Computed values

O vacancy with added NH near the interface of amorphous HfO₂ on single-layer WSe₂, depth in a-HfO₂ = 2.0 Å, relative to interface 1 | HSE06+D3(BJ) (remark: one site in one model; one charge is only metastable; the passivant doesn't stay bonded at the defect; this method missed its lab check) | defect level (0/-1) above the valence band edge of monolayer WSe₂ 4.32 eV